DFT results

Within r²SCAN, neutral H at an interstitial site in Ta$_{4}$SiC$_{2}$ in No. 63 (calculated in a cell of 42 atoms) is found to have a largest displacement of a host atom of 0.050 Å.

Within r²SCAN, Sc$_{2}$CoGa in No. 225 (remark: not the ground state) is found to have a density of states within about 0.2 eV of the Fermi energy of 0.461 states/eV per atom, a Fermi velocity averaged over the Fermi surface of 4.293 10⁵ m/s and a spin polarisation in the vicinity of the Fermi level of 8.52 %.

the (100) Sn$_{3}$TeSe$_{3}$ surface in No. 11 (thickness t = 8.8 Å) was studied in DFT-LDA, where its surface energy γ equals 0.22 J m-2.

the (100) BaRhGe$_{3}$ surface in No. 107 (thickness t = 9.0 Å) was studied in HSE, where its vacuum work function equals 3.48 eV.

Within r²SCAN+D3(BJ)-ATM, the (10$\bar{1}$0) Ti$_{6}$In$_{2}$N surface in No. 164 (thickness t = 20.4 Å) is found to have a vacuum work function of 4.23 eV.

Within HSE, a Mg atom occupying an Ag lattice site in BaScAgS$_{2}$Se in No. 63 (substituted fraction x = 1/6) is found to have a calculated widest gap in the density of states around E$_{F}$ of 1.990 eV and a calculated energy of the lowest unoccupied state relative to the highest occupied state of 0.000 eV.

Within r²SCAN0, Zn substituting for Cd in MgCdSi2P4 in I-4 (1 in 4) is found to have a calculated widest gap in the density of states around E$_{F}$ of 2.868 eV and a calculated energy of the lowest unoccupied state relative to the highest occupied state of 2.868 eV.

Within GGA-PBEsol, Rh substituting for Sn in Cu2ZnSnS4 in I-4 (1 in 4) is found to have a substitutional energy of 1.22 eV.

Within r²SCAN, LiAgHgSnS$_{3}$Te in No. 1 is found to have an average volume per atom of 25.9 A^3/atom.

the (100) YIr$_{3}$ surface in No. 12 (thickness t = 12.9 Å) was studied in GGA-PBEsol, where its density of states within about 0.2 eV of the Fermi energy equals 0.978 states/eV per atom.

Co7Cu3 in P-6m2 was studied in SCAN+rVV10, where its density of states within about 0.4 eV of the Fermi energy equals 0.669 states/eV per atom, its spin polarisation in the vicinity of the Fermi level equals -58.84 % and its largest local spin magnetic moment μ$_{spin}$ equals 1.824 μ_B.

Cd substituting for Zn (site 1 of 3) in Hg2Zn3Se5 in Cm (1 in 9) was studied in r²SCAN+rVV10, where its calculated energy of the lowest unoccupied state relative to the highest occupied state equals 0.197 eV.

A neutral vacant Zn site (site 3 of 3) in Ca$_{2}$Zn$_{4}$Ga$_{3}$Si in No. 115 (calculated in a cell of 30 atoms) was studied in BEEF-vdW, where its density of states within about 0.4 eV of the Fermi energy equals 0.309 states/eV per atom.

the (110) Cu$_{2}$HfS$_{3}$ surface in No. 12 (thickness t = 3.6 Å) was studied in SOGGA (remark: doubtful: it includes the strain energy of another functional's geometry), where its surface energy γ equals 0.54 J m-2.

Within revTPSS, Sr2Pt4Zn3Al in P-4m2 is found to have an E$_{form}$ of -0.65 eV atom⁻¹.

Within rVV10, a neutral Hf-on-Ta antisite in Hf2TaS5Te in P3m1 (36-atom cell, from the pure elements) is found to have a ΔE$_{f}$ of -1.84 eV.

A Pb atom occupying an Al lattice site in Y$_{3}$Zn$_{9}$Al$_{2}$ in No. 12 (substituted fraction x = 1/4) was studied in GGA-PBEsol, where its density of states within about 0.4 eV of the Fermi energy equals 0.444 states/eV per atom.

Within SevenNet-0 (machine-learned potential), Ba3CaO4 in Pm-3m is found to have a modulus of rigidity (Hill average) of 34.04 GPa, a Young's modulus (Voigt–Reuss–Hill average) of 87.87 GPa, a Poisson's ratio (Hill) of 0.291, a longitudinal wave velocity of the polycrystalline aggregate of 4.688 km s⁻¹, an isotropic aggregate V$_{S}$ of 2.547 km s⁻¹ and an elastic Debye temperature θ$_{D}$ of 309.6 K.

Within HSE06+D3, a freestanding sheet of SiAsS in No. 2 (2-layer-thick film) is found to have an energy of cleavage of 0.21 J m-2.

Ga substituting for Ta in KTaO3 in Pm-3m (1 in 8) was studied in r²SCAN, where its substitutional energy equals 8.82 eV.

Within r²SCAN+rVV10, the (10$\bar{1}$0) CsK$_{2}$At$_{3}$ surface in No. 164 (thickness t = 18.1 Å) is found to have an E$_{vac}$ − E$_{CBM}$ of 1.87 eV.

ZrTiAg in No. 129 was studied in HSE, where its average volume per atom equals 19.2 A^3/atom.

Ti$_{6}$CSb$_{2}$ in No. 189 was studied in SOGGA, where its density of states within about 0.4 eV of the Fermi energy equals 0.920 states/eV per atom.

Within r²SCAN+SOC, Ti$_{5}$Te in No. 65 is found to have an E$_{form}$ of -0.22 eV atom⁻¹.